Computed values

Crystal & Symmetry & System & Functional & Remark & Result \\
\hline
CsF$_{6}$Li$_{4}$Rb & Cmmm & - & GGA-PBEsol & - & ΔH$_{f}$ -2.83 eV atom⁻¹ \\
SnPb5Te6 & P-31m & - & GGA-PBEsol & - & cell volume per atom 33.5 A^3/atom \\
C$_{2}$Si$_{2}$TaV$_{3}$ & P3m1 & on the lattice of TaV3Ga2C2 & r²SCAN & - & DOS near E$_{F}$ (about ±0.2 eV) 0.695 states/eV per atom \\
BaBeCaSb$_{2}$ & Cmc2$_{1}$ & +0.8% biaxial strain in the (100) plane & HSE06 & - & calculated bandgap 0.69 eV \\
Cu$_{4}$RhZn & F$\bar{4}$3m & - & HISS & - & lowest zone-center optical phonon frequency (negative if imaginary) 10.97 1/cm \\
AgTa & P4/mmm & - & r²SCAN & - & mass per unit volume 13.88 g cm⁻³; mean nearest-neighbor separation 2.825 Å; cell parameter a 2.825 Å; lattice parameter c 4.331 Å; mean bond length between the Ag site and its 12 nearest neighbours 2.906 Å \\
AlNi$_{7}$ & I4/mmm & -1.5% biaxial strain in the (100) plane & PET-OMat-S (machine-learned potential) & - & lowest zone-center optical phonon frequency (negative if imaginary) 149.2 1/cm \\
SiTaZr & P$\bar{6}$2m & on the lattice of ZrMoSi & r2SCAN+D3(BJ)-ATM+SOC & - & DOS near E$_{F}$ (about ±0.2 eV) 0.784 states/eV per atom \\
Al$_{3}$RhSn$_{2}$Ti$_{3}$ & P$\bar{6}$2m & - & PET-OMat-S (machine-learned potential) & - & C$_{44}$ 56.40 GPa; Poisson's ratio ν$_{H}$ in the Hill approximation 0.308; longitudinal wave velocity of the polycrystalline aggregate 5.281 km s⁻¹; transverse acoustic velocity v$_{T}$ in polycrystalline form 2.780 km s⁻¹; Debye characteristic temperature from elastic data 353.5 K \\
ordered CdS$_{0.5}$Se$_{0.25}$Te$_{0.25}$ & I$\bar{4}$ & - & rSCAN & - & calculated minimum direct band gap 1.141 eV \\
Cu$_{8}$Ru & I4/mmm & at 9 GPa & N12 & - & DOS near E$_{F}$ (about ±0.2 eV) 0.619 states/eV per atom \\
ordered Sc$_{0.375}$In$_{0.375}$Ga$_{0.25}$N & P2/m & -1.2% biaxial strain in the (010) plane & r²SCAN & - & lowest zone-center optical phonon frequency (negative if imaginary) 101.5 1/cm; ⟨ε$_{∞}$⟩ 8.338; n$_{∞}$ (orientational average) 2.888 \\
HfN$_{3}$Nb$_{2}$ & P$\bar{6}$m2 & - & PET-MAD-S 1.6 (machine-learned potential) & - & bulk modulus 247 GPa \\
ordered Cd$_{0.25}$Zn$_{0.75}$O & Amm2 & - & r2SCAN+D3(BJ) & - & effective mass of electrons 0.16 m0 \\
O$_{2}$Po & Fm$\bar{3}$m & +3% biaxial strain in the (001) plane & HISS+SOC & - & lowest zone-center optical phonon frequency (negative if imaginary) -200.3 1/cm \\
CoGaRuZr & F$\bar{4}$3m & - & PET-OMat-S (machine-learned potential) & - & modulus of rigidity (Hill average) 79.54 GPa; Hill-averaged Young's modulus 207.8 GPa; C$_{11}$ 278.8 GPa; C$_{12}$ 129.0 GPa; C$_{44}$ 82.80 GPa; Poisson's ratio ν$_{H}$ in the Hill approximation 0.306 \\
TiTaSi2 & P2/m & - & GGA-PBEsol & - & mass per unit volume 7.848 g cm⁻³; mean nearest-neighbor separation 2.705 Å; cell parameter a 4.629 Å; lattice parameter b 2.841 Å; lattice parameter c 4.910 Å; β (conventional cell) 111.0 deg \\
Ni$_{2}$PtW & I$\bar{4}$m2 & - & GGA-PBEsol & - & calculated bandgap 0.00 eV \\
ordered Ga$_{0.75}$Al$_{0.25}$P$_{0.75}$Sb$_{0.25}$ & Cm & - & r²SCAN & - & cell volume per atom 22.3 A^3/atom \\
Mg3STe2 & P-3m1 & -1% biaxial strain in the (10-10) plane & GGA-PBEsol & - & cell volume per atom 22.5 A^3/atom \\
NbO$_{10}$P$_{2}$Sb & P4mm & - & GGA-PBEsol & - & cell volume per atom 11.7 A^3/atom \\
MgSc3Pt2 & P4/mmm & - & r²SCAN & - & mass per unit volume 7.905 g cm⁻³; mean nearest-neighbor separation 2.874 Å; cell parameter a 3.391 Å; lattice parameter c 10.04 Å; mean bond length between the Pt site and its 14 nearest neighbours 3.071 Å \\
AlAuV & P6$_{3}$/mmc & - & SevenNet-l3i5 (machine-learned potential) & not the ground state; without LO-TO splitting & highest optical phonon frequency at Γ 301 1/cm \\
ClI$_{3}$Ti & P6$_{3}$mc & - & LDA & - & cell volume per atom 36.4 A^3/atom \\